Compound & Case & Functional & Remark & Surface stress component parallel to the 5.29 Å lattice vector (positive = tensile) [N/m] & Surface stress f$_⊥$ (perpendicular to the 5.29 Å cell edge, positive for tension) [N/m] & Magnitude of the shear component of the surface stress along the 5.29 Å axis [N/m] \\
\hline
substrate-free ZrO$_2$ film 8 cation layers thick, cut parallel to the (110) plane of the monoclinic P21/c crystal & adsorbate density 3 HF/39 Å² on each face & r2SCAN+rVV10 & not checked against measurements & 0.68 & 0.00 & 0.21 \\